Relaxed structures from a DFT study of the reaction Si-O + CH3OH → Si-OCH3 + H-O of one molecule with one Si-O bond in amorphous SiOCN with 11% H (modelled as Si40O40N18C10H14)

They can include metastable forms, forms that only their symmetry keeps from distorting, and reference structures, such as a clean host or a free molecule. Many lattices were held, and may come from another functional. Learned potentials proposed many of the starting structures, and made any amorphous part.

A cell of the film after the gas was taken out (10 C, 14 H, 18 N, 40 O and 40 Si atoms), relaxed in r2SCAN+rVV10:
122
Lattice="11.2097 -0.1051 0.1623 -0.1026 11.5566 -0.0833 0.1609 -0.0828 11.475" pbc="T T T"
H 6.249 1.727 0.114
Si 4.42 4.269 0.087
Si 5.141 6.979 0.118
C 6.143 0.646 0.3
O 11.201 1.071 0.442
O 10.263 8.971 0.387
Si 3.44 9.183 0.42
Si 0.531 9.746 0.378
Si 8.218 7.123 0.537
N 1.826 8.63 0.549
C 6.684 6.079 0.674
Si 7.914 0.241 0.883
Si 4.336 0.489 0.891
H 0.301 3.638 0.973
O 4.481 8.107 1.065
O 8.802 1.591 1.244
O 3.82 10.536 1.259
H 1.664 8.055 1.378
Si 10.389 1.594 1.719
N 0.032 3.163 1.832
N 4.842 4.164 1.83
O 0.5 10.328 1.928
O 8.854 7.113 1.996
O 4.062 1.606 2.107
O 7.779 10.848 2.132
Si 6.145 5.266 2.225
N 7.618 4.553 2.778
Si 4.489 2.935 3.038
Si 8.748 5.863 3.015
N 10.486 0.65 3.137
O 10.16 5.16 3.117
Si 11.18 3.954 3.412
O 5.791 6.389 3.384
Si 10.874 10.618 3.419
O 6.875 8.823 3.502
Si 7.898 10.079 3.551
O 5.943 2.706 3.774
H 0.749 7.853 3.8
N 9.543 9.539 3.815
O 8.396 1.987 3.879
Si 7.442 3.294 3.94
O 1.144 4.976 3.875
Si 6.678 7.424 4.303
Si 9.856 1.546 4.428
H 2.37 2.918 4.464
C 8.424 6.781 4.519
O 10.755 2.891 4.574
C 3.408 3.217 4.669
O 0.564 10.841 4.667
C 0.272 7.63 4.765
Si 9.678 8.136 4.873
O 7.417 10.956 4.861
H 3.812 2.359 5.238
Si 0.601 5.838 5.203
N 7.884 3.972 5.444
H 0.774 8.287 5.492
Si 8.7 5.472 5.724
O 5.878 7.727 5.676
N 9.794 0.547 5.81
O 4.105 5.892 5.949
Si 3.182 4.549 6.118
N 10.362 5.172 6.13
Si 8.201 0.117 6.242
Si 11.184 11.369 6.232
O 1.739 5.349 6.254
O 9.171 8.579 6.374
O 7.401 1.5 6.586
O 0.822 1.215 6.773
Si 4.843 7.103 6.753
Si 7.771 3.063 6.891
O 7.94 6.044 7.005
O 0.05 10.356 7.257
O 4.114 8.354 7.491
O 8.249 10.731 7.469
H 3.246 11.247 7.527
O 3.335 3.766 7.58
Si 10.505 4.405 7.664
N 9.193 3.306 7.846
H 1.576 7.559 7.754
Si 8.622 9.164 7.777
O 0.56 3.573 7.914
N 6.564 3.8 7.871
O 5.505 6.279 7.962
Si 6.885 5.478 8.074
Si 0.613 1.975 8.214
O 7.182 8.645 8.379
N 3.152 10.788 8.426
C 1.635 8.232 8.616
Si 3.272 9.104 8.691
Si 0.29 9.488 8.676
O 10.556 5.636 8.758
O 4.771 2.031 8.942
Si 3.318 2.832 8.948
N 2.072 1.635 9.01
C 9.797 8.62 9.134
Si 6.162 2.802 9.206
N 10.42 1.46 9.398
O 7.512 1.85 9.373
Si 9.02 2.536 9.408
C 7.753 6.105 9.513
Si 9.542 6.649 9.508
H 1.491 7.614 9.515
Si 7.035 7.78 9.74
Si 2.493 0.134 9.781
C 0.767 10.676 10.147
O 5.51 7.633 10.17
O 3.719 9.3 10.28
Si 10.681 0.259 10.634
N 6.004 3.82 10.583
C 3.099 3.519 10.697
N 8.813 3.698 10.699
H 2.403 4.369 10.703
H 6.269 0.134 10.758
Si 7.421 4.8 10.806
Si 9.263 9.345 10.788
H 9.665 4.178 10.989
N 9.056 11.041 11.006
O 3.446 0.579 11.076
O 9.687 6.433 11.149
H 2.6 2.683 11.188
N 7.859 8.45 11.165
O 4.186 5.764 11.39
